First-principles data

the TaIr$_{3}$/SiGe(001) metal-semiconductor junction was studied in DFT-r2SCAN, where its γ$_{int}$ equals 0.28 J/m2.
Si→Sb substitution at the TiSi(010)/Si(110) junction interface (1.59×10¹⁴ per cm²) was studied in DFT-r2SCAN (remark: an idealized interface; this method failed its lab check), where its ΔΦ$_{Bn}$ (doped − undoped) equals -0.01 eV.
Within HSE06 with spin–orbit coupling, Hg0.125Zn0.875Se/Ge on Ge(110) is found to have a VBM of the first layer relative to the second layer of -1.248 eV, a theoretical band gap of the first layer of 1.851 eV and a theoretical band gap of the second layer of 0.716 eV.
Within r2SCAN+rVV10, Fm-3m Au(100) on P-1 In4Sn3O12(001) is found to have a shortest interfacial contact distance of 2.23 angstrom and an interface dipole potential of -0.51 eV.
Within r2SCAN+rVV10, a film of tetragonal CdSnAs$_{2}$(110) on SiO$_{2}$(100) [P4$_{1}$2$_{1}$2] is found to have a shortest interfacial contact distance of 1.83 angstrom.
C_N at the TiN(111)/GaN(10-10) interface (3.03×10¹⁴ per cm²) was studied in DFT-HSE06 (remark: a lone dopant may differ; an idealized interface; the same calculation in r2SCAN failed its lab check on Si and Ge), where its ΔΦ$_{Bn}$ (doped − undoped) equals 0.22 eV.
Within r2SCAN with hybrid band edges, amorphous Ga1O0.91N0.39 on 4H-SiC (remark: a learned potential made the glass; this method failed a lab check: barrier for electrons) is found to have a conduction band offset (insulator minus the semiconductor) of -1.221 eV.
Within r2SCAN+rVV10, a film of orthorhombic Ag$_{3}$Sn(100) on zinc-blende BN(110) (remark: this method failed a lab check: work of separation) is found to have a work per unit area to separate the interface into two free surfaces of 0.45 J/m2.
a hexagonal WN(10-10)/m-LaVO$_{4}$(011) stack was studied in r2SCAN+rVV10 with HSE06 band edges (remark: this method failed a lab check: a barrier's change between two metals on one substrate), where its Φ$_{Bn}$ equals 1.48 eV and its Φ$_{Bp}$ equals 3.64 eV.
Within r2SCAN+rVV10, CuZn(110) on LiYF4(112) (scheelite structure) is found to have an interfacial spacing d of 2.22 angstrom.
Within r2SCAN+rVV10, a Pd(001)/NaF(110) stack is found to have an interfacial spacing d of 2.40 angstrom.
Within DFT-r2SCAN, crystalline Mo$_{3}$Pt deposited on ZrO$_{2}$, interfacial oxygen 4.5 nm⁻² (remark: a learned potential made the glass) is found to have a work function Φ of the detached electrode of 5.296 eV and an unrelaxed work of separation of 2.877 J/m2.
the Zr$_{2}$Ni/O-terminated diamond(001) metal-semiconductor junction was studied in DFT-r2SCAN, where its γ$_{int}$ equals -5.61 J/m2.
a Bi(0001)/SrO-terminated SrTiO$_{3}$(001) stack was studied in r2SCAN+rVV10 with HSE06 band edges, where its Φ$_{Bn}$ equals 2.18 eV.
the ScIr$_{2}$/Si(111) metal-semiconductor junction was studied in DFT-r2SCAN, where its γ$_{int}$ equals -0.02 J/m2.
Within r2SCAN+rVV10, an Al(111)/Mo$_{2}$N(001) stack (remark: this method failed its lab check) is found to have a reversible work per unit area to separate the interface into two free surfaces of 2.81 J/m2, a work of adhesion W$_{ad}$ (at most 2γ_metal) of 2.06 J/m2 and a Young contact angle θ$_{Y}$ of 0 degrees.
Within r2SCAN+rVV10, single-layer GeS contacted by W(110) (remark: the sheet didn't stay whole) is found to have an unrelaxed work of separation W$_{sep}$ of 3.223 J/m2, a height of the monolayer above the substrate surface of 2.23 angstrom, a work function Φ of the contact of 4.910 eV and a change in vacuum level upon adsorption of the 2D material of -0.276 eV.
Within r2SCAN with HSE06 band edges, the ZrPd$_{3}$/diamond(001) metal-semiconductor junction (remark: this method failed its lab check) is found to have a Φ$_{Bn}$ of 4.49 eV and a Φ$_{Bp}$ of 0.81 eV.
the TiSi/Si(111) metal-semiconductor junction, with Hf segregated at the interface was studied in r2SCAN with HSE06 band edges (remark: this method failed its lab check), where its Φ$_{Bn}$ equals 0.42 eV and its Φ$_{Bp}$ equals 0.70 eV.
a cubic PdCu$_{3}$(100)/monoclinic YNbO$_{4}$(010) stack was studied in r2SCAN+rVV10 with HSE06 band edges (remark: this method failed a lab check: a barrier's change between two metals on one substrate), where its Φ$_{Bn}$ equals 0.92 eV and its Φ$_{Bp}$ equals 4.26 eV.
Within r2SCAN+rVV10, a Fe(110)/Ni$_{2}$B(101) stack is found to have a reversible work per unit area to separate the interface into two free surfaces of 4.59 J/m2, a work of adhesion W$_{ad}$ (at most 2γ_metal) of 4.59 J/m2, a Young contact angle θ$_{Y}$ of 52 degrees and an interfacial spacing d of 1.78 angstrom.
Within r2SCAN with HSE06 band edges, CaAg on c-BN(110) (remark: this method failed its lab check) is found to have a Φ$_{Bn}$ of 1.87 eV and a Φ$_{Bp}$ of 3.91 eV.
Within r2SCAN+rVV10, a film of cubic KZnF$_{3}$(100) on tetragonal MgSiAs$_{2}$(001) is found to have a work per unit area to separate the interface into two free surfaces of 1.47 J/m2, a shortest interfacial contact distance of 1.90 angstrom and an interface dipole potential of -0.58 eV.
Al$_{2}$Ti$_{2}$O$_{7}$ on Ge was studied in DFT-r2SCAN (remark: a learned potential made the glass; this method failed its lab check), where its gate dielectric density equals 3.139 g/cc and its ε$_{inf}$ (insulator) equals 3.646.